Computed values

When RhIr3 (Cmmm) is calculated with r²SCAN, the states at the Fermi level is 0.96 per eV per atom.
When orthorhombic Fe3B (Pnma) is calculated with r²SCAN, the energy of formation is -0.16 eV/atom.
We ran r²SCAN on the 119Sn Mössbauer spectrum of SnCu₂Sr (R-3m, rhombohedral) and found that its isomer shift against CaSnO3 or SnO2 (Sn) is 1.51 mm/s, its quadrupole splitting (Sn) is -0.47 mm/s, its field gradient Vzz (Sn) is 5.71 ×10²¹ V/m² and its field gradient's asymmetry (Sn) is 0.00.
When silver bismuth tungstate (AgBiW₂O₈) (I-4, tetragonal) is calculated with r²SCAN, the mean Bader basin volume (Ag) is 16.9 Å³, the mean Bader basin volume (Bi) is 16.5 Å³, the mean Bader basin volume (W) is 10.2 Å³ and the mean Bader basin volume (O) is 13.5 Å³.
We ran r2SCAN+rVV10 on Cs2NaBiCl6 (R-3) and found that its electron density of states mass is 1.5 m_e, its effective density of conduction states at 300 K is 4.6e+19 per cm³, its distance to the next conduction band is 0.59 eV, its hole mass is 3.0 m_e, its hole density of states mass is 9.1 m_e and its effective density of valence states at 300 K is 6.9e+20 per cm³.
When Sr3LaTi2O8 (P1) is calculated with r2SCAN+U, the hole mass (at 9° from [110]) is 1.3 m_e and the hole mass (at 10° from [1−10]) is 1.6 m_e.
We ran r2SCAN shifted to the HSE06 gap on Ru₃Ba₂O₈ (C2/m, monoclinic) and found that its refractive index at long wavelengths is 2.46, its electronic permittivity is 6.07, its refractive index at 589 nm is 2.97, its birefringence at long wavelengths is 0.541, its birefringence at 589 nm is 1.390 and its onset of direct absorption at 1 per μm is 1.95 eV.
When Ir₄FeY₂B₄ (Fmmm, orthorhombic) is calculated with r²SCAN, the absorption of a small sphere in water (400 to 700 nm) is 13 μm²/μm³ and the absorption of a small sphere in water (700 to 1350 nm) is 3.7 μm²/μm³.